First-principles data

Compound & Symmetry & System & Theory & Direction-independent on-site spring constant k of indium [eV/Å²] \\
\hline
AlAs & - & indium-for-aluminum substitution, neutral & r²SCAN & 9.4 \\
BN & F-43m & In on B's site, neutral & r²SCAN & 41.3 \\
zinc-blende AlP & F-43m & In on Al's site, neutral & r²SCAN & 10.2 \\